First-principles data

monoclinic Li₂CaMgCl₆ (C2/c, No. 15), temperature: 300; DFT (r2SCAN); 4-phonon to total scattering rate ratio for heat-carrying modes (phonon BTE, r2SCAN, 300 K) 17 %; r2SCAN BTE mean free path Λ50 at 50% thermal conductivity accumulation at 300 K 16.2 nm
monoclinic Cs₂NbSbO₆ (P2₁/m, No. 11), temperature: 300; DFT (r2SCAN); 4-phonon to total scattering rate ratio for heat-carrying modes (phonon BTE, r2SCAN, 300 K) 21 %; r2SCAN BTE mean free path Λ50 at 50% thermal conductivity accumulation at 300 K 3.6 nm
NbBO4 (I41/amd), temperature: 300, grain: 20; DFT (r2SCAN); 4-phonon to total scattering rate ratio for heat-carrying modes (phonon BTE, r2SCAN, 300 K) 2 %; r2SCAN BTE mean free path Λ50 at 50% thermal conductivity accumulation at 300 K 109.1 nm
rhombohedral yttrium sesquioxide (Y₂O₃) (R3̄c, No. 167), temperature: 300; DFT (r2SCAN); 4-phonon to total scattering rate ratio for heat-carrying modes (phonon BTE, r2SCAN, 300 K) 3 %; r2SCAN BTE mean free path Λ50 at 50% thermal conductivity accumulation at 300 K 92.6 nm
orthorhombic BaIn₂Te₄ (Cccm, No. 66), temperature: 300, grain: 50; DFT (r2SCAN); 4-phonon to total scattering rate ratio for heat-carrying modes (phonon BTE, r2SCAN, 300 K) 9 %; r2SCAN BTE mean free path Λ50 at 50% thermal conductivity accumulation at 300 K 25.3 nm; r2SCAN lattice thermal conductivity for 50 nm grains normalized to the bulk value at 300 K 62 %
tetragonal lead tetrafluoroberyllate (PbBeF₄) (I4₁/a, No. 88), temperature: 300; DFT (r2SCAN); 4-phonon to total scattering rate ratio for heat-carrying modes (phonon BTE, r2SCAN, 300 K) 17 %
rhombohedral Na₂TiTeO₆ (R3, No. 146), temperature: 300; DFT (r2SCAN); 4-phonon to total scattering rate ratio for heat-carrying modes (phonon BTE, r2SCAN, 300 K) 6 %; r2SCAN BTE mean free path Λ50 at 50% thermal conductivity accumulation at 300 K 30.3 nm
Sc2GaO3(BO3) (P21/m), temperature: 300; DFT (r2SCAN); 4-phonon to total scattering rate ratio for heat-carrying modes (phonon BTE, r2SCAN, 300 K) 5 %; r2SCAN BTE mean free path Λ50 at 50% thermal conductivity accumulation at 300 K 41.5 nm
trigonal NaTa(BO₃)₂ (P3̄1c, No. 163), temperature: 300; DFT (r2SCAN); 4-phonon to total scattering rate ratio for heat-carrying modes (phonon BTE, r2SCAN, 300 K) 13 %; r2SCAN BTE mean free path Λ50 at 50% thermal conductivity accumulation at 300 K 24.4 nm
scheelite lithium yttrium tetrafluoride; DFT (r2SCAN); 4-phonon to total scattering rate ratio for heat-carrying modes (phonon BTE, r2SCAN, 300 K) 8 %
monoclinic IrSb₂ (P2₁/c, No. 14), temperature: 300; DFT (r2SCAN); 4-phonon to total scattering rate ratio for heat-carrying modes (phonon BTE, r2SCAN, 300 K) 3 %; r2SCAN BTE mean free path Λ50 at 50% thermal conductivity accumulation at 300 K 92.3 nm
pyrite-type cobalt phosphosulphide, temperature: 300; DFT (r2SCAN); 4-phonon to total scattering rate ratio for heat-carrying modes (phonon BTE, r2SCAN, 300 K) 5 %; r2SCAN BTE mean free path Λ50 at 50% thermal conductivity accumulation at 300 K 68.9 nm
monoclinic RuAsTe (P2₁/c, No. 14), temperature: 300; DFT (r2SCAN); 4-phonon to total scattering rate ratio for heat-carrying modes (phonon BTE, r2SCAN, 300 K) 3 %; r2SCAN BTE mean free path Λ50 at 50% thermal conductivity accumulation at 300 K 82.3 nm
Ba2ZnWO6 (Fm-3m), temperature: 300; DFT (r2SCAN); 4-phonon to total scattering rate ratio for heat-carrying modes (phonon BTE, r2SCAN, 300 K) 11 %; r2SCAN BTE mean free path Λ50 at 50% thermal conductivity accumulation at 300 K 10.6 nm
orthorhombic calcium diiodide (CaI₂) (Pbcn, No. 60), temperature: 300; r2SCAN+rVV10; 4-phonon to total scattering rate ratio for heat-carrying modes (phonon BTE, r2SCAN, 300 K) 22 %; r2SCAN BTE mean free path Λ50 at 50% thermal conductivity accumulation at 300 K 6.7 nm
hexagonal yttrium(III) phosphate (P6₂22, No. 180), temperature: 300; DFT (r2SCAN); 4-phonon to total scattering rate ratio for heat-carrying modes (phonon BTE, r2SCAN, 300 K) 9 %; r2SCAN BTE mean free path Λ50 at 50% thermal conductivity accumulation at 300 K 15.8 nm
2H-LiTaS₂, temperature: 300; DFT (r2SCAN); 4-phonon to total scattering rate ratio for heat-carrying modes (phonon BTE, r2SCAN, 300 K) 7 %; r2SCAN BTE mean free path Λ50 at 50% thermal conductivity accumulation at 300 K 52.8 nm
orthorhombic MgNb₂O₄ (Pmma, No. 51), temperature: 300; DFT (r2SCAN); 4-phonon to total scattering rate ratio for heat-carrying modes (phonon BTE, r2SCAN, 300 K) 3 %; r2SCAN BTE mean free path Λ50 at 50% thermal conductivity accumulation at 300 K 39.4 nm
orthorhombic SrAl₂SiO₆ (Cmcm, No. 63), temperature: 300; DFT (r2SCAN); 4-phonon to total scattering rate ratio for heat-carrying modes (phonon BTE, r2SCAN, 300 K) 3 %; r2SCAN BTE mean free path Λ50 at 50% thermal conductivity accumulation at 300 K 23.2 nm
monoclinic Si₃O₄NCl (Cm, No. 8), temperature: 300; DFT (r2SCAN); 4-phonon to total scattering rate ratio for heat-carrying modes (phonon BTE, r2SCAN, 300 K) 18 %; r2SCAN BTE mean free path Λ50 at 50% thermal conductivity accumulation at 300 K 23.4 nm
trigonal CuScS₂ (P3m1, No. 156), temperature: 300; r2SCAN+rVV10; 4-phonon to total scattering rate ratio for heat-carrying modes (phonon BTE, r2SCAN, 300 K) 11 %; r2SCAN BTE mean free path Λ50 at 50% thermal conductivity accumulation at 300 K 65.6 nm
orthorhombic YCuS₂ (Pnma, No. 62); DFT (r2SCAN); 4-phonon to total scattering rate ratio for heat-carrying modes (phonon BTE, r2SCAN, 300 K) 21 %
orthorhombic Ba₂InGaO₅ (Imma, No. 74); DFT (r2SCAN); 4-phonon to total scattering rate ratio for heat-carrying modes (phonon BTE, r2SCAN, 300 K) 22 %
IrTeI (C2/m), temperature: 300; r2SCAN+rVV10; 4-phonon to total scattering rate ratio for heat-carrying modes (phonon BTE, r2SCAN, 300 K) 5 %; r2SCAN BTE mean free path Λ50 at 50% thermal conductivity accumulation at 300 K 49.9 nm
rhombohedral LiTaO₂ (R3m, No. 160), temperature: 300; DFT (r2SCAN); 4-phonon to total scattering rate ratio for heat-carrying modes (phonon BTE, r2SCAN, 300 K) 14 %; r2SCAN BTE mean free path Λ50 at 50% thermal conductivity accumulation at 300 K 47.4 nm
tetragonal Th₂N₂Te (I4/mmm, No. 139), temperature: 300; DFT (r2SCAN); 4-phonon to total scattering rate ratio for heat-carrying modes (phonon BTE, r2SCAN, 300 K) 14 %; r2SCAN BTE mean free path Λ50 at 50% thermal conductivity accumulation at 300 K 20.4 nm
monoclinic Tl₂TeO₄ (C2/c, No. 15), temperature: 300; DFT (r2SCAN); 4-phonon to total scattering rate ratio for heat-carrying modes (phonon BTE, r2SCAN, 300 K) 13 %; r2SCAN BTE mean free path Λ50 at 50% thermal conductivity accumulation at 300 K 3.6 nm
cubic barium diiodide (BaI₂) (Fm3̄m, No. 225), temperature: 300; r2SCAN+rVV10; 4-phonon to total scattering rate ratio for heat-carrying modes (phonon BTE, r2SCAN, 300 K) 12 %; r2SCAN BTE mean free path Λ50 at 50% thermal conductivity accumulation at 300 K 9.7 nm
monoclinic Rb₂Ba₂CeO₅ (C2, No. 5), temperature: 300; DFT (r2SCAN); 4-phonon to total scattering rate ratio for heat-carrying modes (phonon BTE, r2SCAN, 300 K) 11 %; r2SCAN BTE mean free path Λ50 at 50% thermal conductivity accumulation at 300 K 17.5 nm
beta-zirconium(II) iodide; r2SCAN+rVV10; 4-phonon to total scattering rate ratio for heat-carrying modes (phonon BTE, r2SCAN, 300 K) 4 %; vdW-corrected r2SCAN phonon thermal conductivity κph in the direction of best heat conduction at 300 K 7.6 W m-1 K-1
orthorhombic palladium(IV) oxide (PdO₂) (Pnnm, No. 58), temperature: 300; DFT (r2SCAN); 4-phonon to total scattering rate ratio for heat-carrying modes (phonon BTE, r2SCAN, 300 K) 3 %; r2SCAN BTE mean free path Λ50 at 50% thermal conductivity accumulation at 300 K 118.0 nm
CaTiO3 (R3c), temperature: 300; DFT (r2SCAN); 4-phonon to total scattering rate ratio for heat-carrying modes (phonon BTE, r2SCAN, 300 K) 11 %; r2SCAN BTE mean free path Λ50 at 50% thermal conductivity accumulation at 300 K 13.1 nm